First-principles data

Calculations on the gas-phase dissociative ionization e⁻ + NiCp2 → NiCp⁺ + Cp + 2 e⁻ with B2GP-PLYP-D3(BJ)//ωB97X-D3(BJ) (remark: not checked against measurements) yield a thermochemical threshold E_th(0 K) of 10.41 eV.
With HSE06 on r2SCAN geometries, we obtain for an O atom (bonded to 1 In and 3 Zn; 2.93 Å from the defect) at an O vacancy (charge +2; the missing O was bonded to 4 Zn; nearest metals Zn at 1.7 Å, Zn at 2.1 Å, Zn at 2.9 Å, Zn at 2.9 Å and Zn at 3.0 Å) in a-In-Zn-O (cation ratio In:Zn = 1:5) (remark: such values missed their lab check; a learned potential made the glass) a ¹⁷O C_Q of 1.65 MHz.
Calculations on gallium-site cobalt (Co_Ga) in monoclinic InGaZnO4 (IGZO) (P2/m, monoclinic) (Ga and Zn ordered in rows, charge +1, spin 3/2, about Cs symmetry) with DD-PBE0 on HSE06 geometries (remark: the ground state is unsure) yield a sum of Co atomic spin populations of 2.52 electrons, a sum of Ga atomic spin populations of 0.01 electrons, a sum of In atomic spin populations of 0.00 electrons, a sum of O atomic spin populations of 0.44 electrons and a sum of Zn atomic spin populations of 0.03 electrons.
With r2SCAN+rVV10, we obtain for layered hexagonal (held flat) AlN with Zn on 12.5% of the cation sites and Si on 12.5% of the cation sites (stress-free, one quasi-random Al36Zn6Si6N48 cell) (remark: not checked against measurements) an a of 3.286 Å and a c lattice parameter of 4.182 Å.
Calculations on O atom elimination from Ta(O)H upon gas-phase electron capture to leave the TaH⁻ anion with r2SCAN-D4//ωB97X-D3(BJ) (remark: not checked against measurements; a ground state's spin is unsure) yield a thermochemical threshold E_th(0 K) of 7.52 eV.
With rev-vdW-DF2//r2SCAN+rVV10, we obtain for the reaction C4H4N* + H2 → pyrrole + H* at a full inhibitor layer of pyrrole (bound by pyrrole → C4H4N* + ½ H2; 4.6 per nm²) on clean (110) facet of Mo (1.54 nm² cell) (remark: r2SCAN+rVV10 missed its lab check on layers' densities and losses) a reaction energy with the products still adsorbed, referenced to the separated reactants of -0.30 eV, an overall reaction energy, separated reactants to separated products of 0.26 eV and an energy cost of desorbing the volatile by-product of 0.56 eV.
With rev-vdW-DF2, we obtain for an ordered monolayer of the sulfonic acid C6H6O3S (R-SO3H → RSO3* + H*, R = phenyl, H* on a surface anion) on clean TiO2 anatase (101) (3.45 molecules per nm², 2 per cell) (remark: this kind of calculation missed its lab check; such tilts were far too large) an average cant angle of the tails, measured from the surface normal of 40 deg.
With RPBE//rev-vdW-DF2, we obtain for RhCl(CO)2 on H/Rh(111) at an H precoverage of 11.9 atoms/nm² (1.01 nm² cell) (remark: the same calculation in rev-vdW-DF2 missed its lab check on clean surfaces) a chemisorption or physisorption energy (negative if bound) of -1.21 eV and a coverage-induced change in adsorption energy from the clean surface (positive if weaker) of 0.71 eV.
With RPBE//r2SCAN+rVV10, we obtain for the reaction GeH4(g) + H* → GeH3* + H2(g) (exchange with a surface group; the molecule's Ge atom gives one of its own H atoms to the leaving group, and takes the surface's) at a surface Ge atom next to Ge on Si(001)-2x1:H (2.36 nm² cell) (remark: not checked against measurements; a lower path may exist) a ΔE‡ (from the adsorbed state) of 2.00 eV, an E_TS relative to separated reactants of 2.17 eV, an E_b,rev referenced to the adsorbed products of 2.39 eV and an overall kinetic barrier for reaction and desorption (largest cumulative climb between any state and a later one) of 2.17 eV.
With r2SCAN + spin-orbit coupling + Boltzmann transport with a constant mean free path, we obtain for tetragonal Li2AuSn2 (I4_1/amd, tetragonal) (r2SCAN structure) (remark: the same calculation in r2SCAN missed its lab check) a weak-field ordinary Hall coefficient at 295 K with the magnetic field along the a axis of 6.72 ×10⁻¹⁰ m³/C, a normal Hall coefficient at 295 K in a weak magnetic field parallel to c (negative for n-type conduction) of 1.55 ×10⁻¹⁰ m³/C and a directional mean of the ordinary Hall coefficient for ω_cτ ≪ 1 at 295 K (R_H < 0 for electrons) of 5.00 ×10⁻¹⁰ m³/C.
With PBE0-D3(BJ)//ωB97X-D3(BJ), we obtain for the gas-phase reaction Al(CH3)3 + cyclo[NHSiH2NHSiH2] → Al(cyclo[NSiH2NHSiH2])(CH3)2 + CH4 (second reactant: a molecular model of a silazane ring of two Si; surface modeled: silicon nitride) (remark: not checked against measurements; a structure keeps a stray imaginary mode) an enthalpy of reaction at 298 K of -121.3 kJ/mol.
With ωB97M-V//ωB97X-D3(BJ), we obtain for the gas-phase dissociation ReO2Br⁺ → ReOBr + O⁺ (remark: not checked against measurements) a ΔE_diss(0 K) of 10.65 eV.
With RPBE-D3//r2SCAN+rVV10, we obtain for Hf(OMe)4 adsorbed on Si(100)-(2×1), with one Cl on each dimer atom (coverage 0.85 per nm², intact) (remark: not checked against measurements; counts from the monomer, though the vapour can be largely dimers; at best metastable, as a reacted form is lower in r2SCAN+rVV10) an E_slab+ads − E_slab − E_ads,free of -0.44 eV.
With CCSD(T)//ωB97X-D3(BJ), we obtain for the gas-phase electron-impact dissociative ionization e + SiCl2(OH) → SiCl2⁺ + OH + 2e (remark: not checked against measurements) a thermochemical threshold E_th(0 K) of 13.17 eV.
Calculations on the initial uptake of bis(cyclopentadienyl)dimethylhafnium after the inhibitor (dimethylamino)trimethylsilane (100 Pa; a layer with a one-molecule gap in each cell wherever it stays) on bare Cu(111) as against amorphous HfO2 with 6.7 × 10¹⁴ OH/cm² (precursor at 10 Pa) with transition-state theory on rev-vdW-DF2//r2SCAN+rVV10 (no better than guessing on published processes) (remark: this method missed its lab check on sticking probabilities; first steps on ideal surfaces, not a film's selectivity; one patch of a glass that a learned potential made; the limits are for a further step that takes 1 s or no time; this approach missed its lab check on selectivity; uptake on Cu(111) may be too high; uptake on HfO2 is rough) yield a lower bound on the base-10 logarithm of the uptake rate on Cu(111) relative to HfO2 at 150 °C of -2.6, a lower bound on the base-10 logarithm of the uptake rate on Cu(111) relative to HfO2 at 250 °C of -2.2, an orders of magnitude by which uptake on Cu(111) is faster than on HfO2 at 150 °C, upper limit of 3.0 and an orders of magnitude by which uptake on Cu(111) is faster than on HfO2 at 250 °C, upper limit of 2.6.
With RPBE + defect scattering theory, we obtain for W on Ni's site in Ni2Si (Pnma) (the 4c Ni site whose nearest neighbor is Si at 2.29 Å) (remark: not checked against measurements) an orientationally averaged specific residual resistivity (dilute limit) of 36.0 μΩ cm per at.%.